trigonal ordered GaTe0.5S0.5 [P-3m1], 2D slab, layer number N = 1 by rev-vdW-DF2 => calculated lowest direct bandgap 0.831 eV
monoclinic ordered HfS1.5Se0.5 [Pm], 2D slab, 2-layer by r2SCAN+rVV10 => hole effective mass (harmonic mean over directions) 0.245 m_0